DFT results

Calculations on Ag₈Al₈OS₁₅ in C2 with DFT-r2SCAN yield a calculated density of 3.96 g/cm^3, an energy above the convex hull of competing phases of 36 meV/atom and a cohesion energy of 4.06 eV atom⁻¹.

With DFT-r2SCAN, we obtain for CuTe₄Y₅ in I4/m a bulk modulus B_0 of 58 GPa.

Calculations on AlFe₄₇Ge₁₆ in I4/mmm with DFT-r2SCAN yield a volume of 12.3 Å³/atom.

With DFT-HSE06, we obtain for In₃O₄ in Fd3̄m a net magnetic moment μ of 0.00 μ_B/atom.

With DD-RSH-CAM with spin-orbit coupling, we obtain for K₆Se₄Zn in P6₃mc a calculated E_g of 3.64 eV.

With band alignment in G0W0 (on r2SCAN's bands), we obtain for the beta-BiO₄Ta (001) surface (remark: about 0.5 eV more on a face of like energy) an ionization energy (G0W0) of 7.13 eV and an electron affinity χ of the lowest-energy surface from G_0W_0 of 2.73 eV.

With DFT-r2SCAN, we obtain for ordered Hf₀.₇₅Zr₀.₂₅O₂ in P1̄ a calculated density of 9.03 g/cm^3, an energy above the convex hull of competing phases of 1 meV/atom and a cohesion energy of 7.77 eV atom⁻¹.

With DFT-r2SCAN, we obtain for the CeNaSe₂ (101̄4) surface in R3̄m a surface energy of 0.41 J/m2.

With r2SCAN+U ΔSCF, scaled to measurement, we obtain for YF3 in P-3c1 an est. first 4f-to-5d transition energy of Ce(III) in absorption of 4.98 eV.

Calculations on α-As₄S₄ (start: r²SCAN) with GW (G0W0@r2SCAN) yield a calculated E_g of 2.96 eV. As measured, it has a band gap of 2.5 eV (realgar).

Calculations on the Sb₃SnTi₁₂ (011) surface in Pmmm with DFT-r2SCAN yield a surface energy of 1.57 J/m2.

With rev-vdW-DF2, we obtain for KS₂Tb in R3̄m (remark: 4f moments left out) a net magnetic moment μ of 0.00 μ_B/atom.